[HSE06] TcMo5SrK9O24 [P1]: calculated band gap = 4.10 eV
[r²SCAN+rVV10] wurtzite AlAs [P63mc], no spin: calculated band gap = 2.08 eV [observed: AlAs (cubic, F-43m): band gap 2.16 eV (indirect)]
[DD-RSH-CAM] Si2O3NH [R3m]: calculated band gap = 9.61 eV
[HSE06] CuAgSb2Te2S2 [Cmc21]: calculated band gap = 1.07 eV
[DD-r²SCANH with spin-orbit coupling] AgGaTeS [Cc]: calculated band gap = 1.75 eV
[r²SCAN+rVV10] MgSO4·4H2O [P1]: calculated band gap = 5.95 eV
[r²SCAN+rVV10] Ir2AsP3 [P21]: calculated band gap = 0.67 eV
[r²SCAN+U+rVV10] CoCuBi2O6 [C2/c]: calculated band gap = 0.66 eV
[r²SCAN] gamma-Mg2SiO4: calculated band gap = 5.96 eV [observed: Mg2SiO4 (forsterite, Pnma): band gap 8.7 eV (300 K, normal-incidence specular reflectance)]
[r²SCAN+rVV10] SnIn2Te [I-42d] (remark: without spin-orbit coupling): calculated band gap = 0.09 eV
[r²SCAN] SnCd5Ag2O8 [I4/mmm]: calculated band gap = 0.00 eV
[r²SCAN+U] PtNiGeO5 [P21/c]: calculated band gap = 1.06 eV
[r²SCAN+rVV10] SnAlAsO4 [P42/m]: calculated band gap = 1.36 eV
[r²SCAN+rVV10] YCoGaTe5 [P4/nmm]: calculated band gap = 0.00 eV
[r²SCAN+rVV10] SnZrHfO5 [R-3m]: calculated band gap = 1.07 eV
[HSE06] W2Cr2O9 [Pmmn]: calculated band gap = 1.87 eV
[r²SCAN+rVV10] TaSn2O6 [P-31c]: calculated band gap = 0.00 eV
[r²SCAN+U+rVV10] NiNbF8 [Cmmm]: calculated band gap = 0.83 eV
[r²SCAN+U] Sc2GaTiO6 [Pna21]: calculated band gap = 1.71 eV
[r²SCAN] Nb4Si [R-3]: calculated band gap = 0.00 eV
[r²SCAN+rVV10] HfAl2S5 [Cmc21]: calculated band gap = 1.79 eV
[r²SCAN] Cu3AsO4 [I-42m]: calculated band gap = 0.00 eV
[HSE06] ZnSO3·5H2O [P1]: calculated band gap = 6.10 eV
[r²SCAN] Al3LuO6 [Iba2]: calculated band gap = 4.85 eV
[r²SCAN+rVV10] MgAl2Se4 [P-42m]: calculated band gap = 1.28 eV
[r²SCAN] BiAlB2O6 [C2]: calculated band gap = 4.64 eV
[r²SCAN] Al3MgO [P-3m1]: calculated band gap = 0.00 eV
[HSE06] Be7C2N2 [Fd-3m]: calculated band gap = 2.31 eV
[r²SCAN+rVV10] InAg2SbO6 [Imma]: calculated band gap = 0.00 eV
[HSE06] Ga2ZnS4 [P-42m]: calculated band gap = 3.18 eV
[r²SCAN] TiKTe2 [P-3m1]: calculated band gap = 0.34 eV
[r²SCAN+rVV10] Ni4HfAs4 [P-6m2]: calculated band gap = 0.00 eV